Computed values

| formula | symmetry | system | method | remark | result |
|---|---|---|---|---|---|
| Ta3Pd6Hg2 | Pmmn | (001) surface | r²SCAN+rVV10 | - | WF 4.26 eV |
| CoKO2 | P4/nmm, No. 129 | - | DFT-r2SCAN | the magnetic order is undecided | total magnetic moment per atom 0.00 μ_B/atom |
| MoNbAs2S4 | P-1, No. 2 | - | DFT-r2SCAN | - | total magnetic moment per atom 0.00 μ_B/atom |
| Ta5LiO13 | Pmc21, No. 26 | spin-restricted | DFT-r2SCAN | - | mass density 8.48 g/cc; cohesive energy 7.16 eV/atom |
| ZnMg2 (110) surface | Ibam, No. 72 | - | DFT-r2SCAN | - | surface energy γ 0.81 J m-2 |
| Sb3O4F7 | P21/m, No. 11 | - | DFT-HSE06 | - | theoretical bandgap energy 3.19 eV |
| Rh3Tm2Ge (01-12) surface | R-3m, No. 166 | - | DFT-r2SCAN | on (01−12), nearest to Rh | r2SCAN dissociative adsorption energy of CH4 (adjacent fragments) -0.54 eV |
| NiSrBN | P4/nmm, No. 129 | - | r²SCAN+rVV10 | - | mass density 5.46 g/cc; decomposition energy (negative if stable) 21 meV atom⁻¹; cohesive energy 5.36 eV/atom; density of states at the Fermi energy 0.09 per eV per atom |